First-principles data

| Crystal | Symmetry | Case | Functional | Result |
|---|---|---|---|---|
| MgHgS2 | R-3m | at 6 GPa | GW (G₀W₀@r2SCAN) | calculated smallest direct gap 3.123 eV |
| tetragonal NaBaAgPbSe₄ | I4̄ | - | HSE06 hybrid DFT | calculated smallest direct gap 1.326 eV; hole mass (harmonic mean over directions) 1.235 m_e |